Calculated properties

formula & theory & interface spacing [Å] \\
\hline
Fe (110) on a SrF2 (111) (fluorite type) substrate & r2SCAN+rVV10 & 2.33 \\
Ni (111) on a Mg2SiO4 (100) (olivine type) substrate & r2SCAN+rVV10 & 2.19 \\
Pt(111) on Sr-ended SrHfO3(010) (orthorhombic perovskite structure) & r2SCAN+rVV10 & 2.47 \\
Mo (110) on a TiO2 (101) (anatase structure) substrate & r2SCAN+rVV10 & 1.70 \\
RuAl (110) on a SrO (001) (rock salt type) substrate & r2SCAN+rVV10 & 2.39 \\
Bi (0001) on a TiO2 (001) (anatase structure) substrate & r2SCAN+rVV10 & 2.57 \\
Pt3Sn (111) on a Ti-terminated Ti2AlN (0001) (211 MAX type) substrate & r2SCAN+rVV10 & 2.24 \\
Ca(111) on LaScO3(001) (orthorhombic perovskite structure) & r2SCAN+rVV10 & 1.53 \\
AgMg(110) on Sr2TiO4(001) (K2NiF4 structure) & r2SCAN+rVV10 & 2.61 \\
W (110) on a TiSi2 (111) (C49 structure) substrate & r2SCAN+rVV10 & 1.78 \\
Pt(001) on NaCl(001) (rock salt structure) & r2SCAN+rVV10 & 2.66 \\
Ag (001) on a VC (110) (rock salt type) substrate & r2SCAN+rVV10 & 2.06 \\
Mo(110) on YF3(001) (β-YF3 structure) & r2SCAN+rVV10 & 2.07 \\
Cu (111) on a CaMoO4 (001) (scheelite type) substrate & r2SCAN+rVV10 & 2.18 \\
Cr (110) on a MgWO4 (010) (wolframite type) substrate & r2SCAN+rVV10 & 1.50 \\
Ni (001) on a Pd2Si (10−11) (Fe2P type) substrate & r2SCAN+rVV10 & 1.63 \\
Pd (111) on an YVO4 (100) (zircon type) substrate & r2SCAN+rVV10 & 1.96 \\
Pt (001) on a BeO (11−20) (wurtzite type) substrate & r2SCAN+rVV10 & 2.16 \\
Os(0001) on ZrO2(111) (baddeleyite structure) & r2SCAN+rVV10 & 1.74 \\
Au(001) on TiO2(001) (anatase structure) & r2SCAN+rVV10 & 2.15 \\
Zn (0001) on a ZrO2 (111) (baddeleyite structure) substrate & r2SCAN+rVV10 & 2.10 \\
Rh(111) on TiAl-ended Ti3AlC(111) (antiperovskite structure) & r2SCAN+rVV10 & 2.02 \\
Ag (111) on a SiO2 (101) (α-cristobalite structure) substrate & r2SCAN+rVV10 & 2.63 \\
Ir(111) on Ta2C(01−11) (anti-CdI2 structure) & r2SCAN+rVV10 & 2.15 \\